We ran HSE on ZrBaTe₃ [Pnma] (wavelength: 248) and found that its index of refraction at λ = 248 nm (HSE06) is 2.61 and its optical birefringence at a wavelength of 248 nm based on the HSE06 electronic structure is 0.374. When InZn₂AgTe₄ [I4̄2m] (wavelength: 248) is calculated with HSE, the index of refraction at λ = 248 nm (HSE06) is 3.03 and the optical birefringence at a wavelength of 248 nm based on the HSE06 electronic structure is 0.443. When CuPb₄Se₄Cl [P3m1] (wavelength: 248) is calculated with HSE, the index of refraction at λ = 248 nm (HSE06) is 1.49 and the optical birefringence at a wavelength of 248 nm based on the HSE06 electronic structure is 0.080. When CuPb₄Se₄Br [P3m1] (wavelength: 248) is calculated with HSE, the index of refraction at λ = 248 nm (HSE06) is 1.48 and the optical birefringence at a wavelength of 248 nm based on the HSE06 electronic structure is 0.039. We ran HSE on Zn₂CuCa₂P₃ [P6₃/mmc] (wavelength: 248) and found that its index of refraction at λ = 248 nm (HSE06) is 2.45 and its optical birefringence at a wavelength of 248 nm based on the HSE06 electronic structure is 0.427.